Compound & Case & Functional & Remark & Result \\
\hline
fluorinated monoclinic HfO$_2$($\bar{1}$11) surface with 18.3 F atoms per nm² & one impact of a neutral 25 eV Xe atom, incident along the surface normal, aim point 0.1 Å from the topmost Hf, trajectory 0.54 Å from F (1.8 Å above the top) and 0.10 Å from a top Hf, T = 0 K, depth measured down from the topmost host atom (negative above) & r2SCAN molecular dynamics & one trajectory, not a mean & depth coordinate of the projectile at time 77.2 fs -1.77 Å; depth coordinate of the projectile at time 104.1 fs -1.70 Å; depth coordinate of the projectile at time 144.9 fs -2.03 Å; depth coordinate of the projectile at time 186.9 fs -2.50 Å; depth coordinate of the projectile at time 228 fs -3.03 Å; depth coordinate of the projectile at time 270 fs -3.59 Å \\
bare GaN(10$\bar{1}$0) surface & one impact of a neutral 15 eV Ar atom, 0° incidence (along the surface normal), flight line 1.79 Å from N at the top and 1.80 Å from Ga 0.3 Å beneath the top, slab temperature 0 K, depth = distance below the highest host atom, negative if above & r2SCAN molecular dynamics & one trajectory, not a mean & depth coordinate of the projectile at time 63.2 fs -0.38 Å; depth coordinate of the projectile at time 79.8 fs -0.94 Å; depth coordinate of the projectile at time 93.9 fs -1.54 Å; depth coordinate of the projectile at time 107.9 fs -2.16 Å; depth coordinate of the projectile at time 121.9 fs -2.78 Å \\
Si(100)-(2×1):F with one F per dimer Si atom & one impact of a neutral 25 eV Cl atom, incident along the surface normal, aim point 0.1 Å from the topmost Si, trajectory 0.59 Å from F (1.5 Å above the top) and 0.10 Å from a top Si, T = 0 K, depth measured down from the topmost host atom (negative above) & r2SCAN molecular dynamics & one trajectory, not a mean & depth coordinate of the projectile at time 34.1 fs -1.63 Å; depth coordinate of the projectile at time 44.4 fs -1.12 Å; depth coordinate of the projectile at time 140.9 fs 0.35 Å; depth coordinate of the projectile at time 251.8 fs -0.74 Å; depth coordinate of the projectile at time 338 fs -2.22 Å; depth coordinate of the projectile at time 456.8 fs -1.66 Å \\
amorphous Si$_3$N$_4$ bearing fluorine and NH in a rearranged geometry & one impact of a neutral 25 eV Br atom, perpendicular incidence, target point 0.1 Å from the highest Si, line 0.69 Å from F lying 0.6 Å above the top and 0.10 Å from Si lying 0.8 Å below the top, substrate at 0 K, depth zero at the host's highest atom and negative above it & r2SCAN molecular dynamics & one trajectory, not a mean; a learned potential made the glass & depth coordinate of the projectile at time 46.8 fs -0.89 Å; depth coordinate of the projectile at time 62.8 fs -0.28 Å; depth coordinate of the projectile at time 103.3 fs 0.13 Å; depth coordinate of the projectile at time 144.4 fs 0.01 Å; depth coordinate of the projectile at time 185.3 fs -0.38 Å; depth coordinate of the projectile at time 225.3 fs -0.82 Å \\
Mo(110) covered by a half-monolayer O adlayer in threefold hollows, (2×1) periodicity & one impact of a neutral 15 eV Ar atom, 0° incidence, targeted 0.1 Å from the highest atom, which is O, passing 0.10 Å from O 1.1 Å over the top and 1.65 Å from Mo level with the top, 0 K slab, z positive into the surface from the host's highest atom & r2SCAN molecular dynamics & one trajectory, not a mean & depth coordinate of the projectile at time 1.3 fs -4.46 Å; depth coordinate of the projectile at time 8.9 fs -3.81 Å; depth coordinate of the projectile at time 16.7 fs -3.16 Å; depth coordinate of the projectile at time 25.7 fs -2.53 Å; depth coordinate of the projectile at time 27.9 fs -2.42 Å; depth coordinate of the projectile at time 55.3 fs -1.91 Å \\
adsorbate-free W(110) & one impact of a neutral 50 eV Ar atom, θ$_i$ = 55° from the normal, impact parameters b$_1$ = 1.26 Å and b$_2$ = 1.01 Å (both top-layer W), T$_s$ = 0 K, depth = 0 at the topmost host atom, negative above & r2SCAN molecular dynamics & one trajectory, not a mean & depth coordinate of the projectile at time 26.1 fs -1.87 Å; depth coordinate of the projectile at time 30.4 fs -1.53 Å; depth coordinate of the projectile at time 40.1 fs -1.17 Å; depth coordinate of the projectile at time 46.3 fs -1.30 Å; depth coordinate of the projectile at time 50.8 fs -1.63 Å; depth coordinate of the projectile at time 65.3 fs -3.21 Å \\
rearranged form of amorphous Al2O3 with F & one impact of a neutral 25 eV Ar atom, incident along the normal, aimed at a point 0.1 Å from the highest Al atom, on a line that passes 0.84 Å from F 1.3 Å above the top and 0.10 Å from Al at the top, slab at 0 K, depths below the host's highest atom, negative above it & r2SCAN molecular dynamics & one trajectory, not a mean; a learned potential made the glass & depth coordinate of the projectile at time 1.2 fs -4.44 Å; depth coordinate of the projectile at time 7.1 fs -3.79 Å; depth coordinate of the projectile at time 13 fs -3.15 Å; depth coordinate of the projectile at time 20.4 fs -2.44 Å; depth coordinate of the projectile at time 29.5 fs -1.81 Å; depth coordinate of the projectile at time 41.2 fs -1.32 Å \\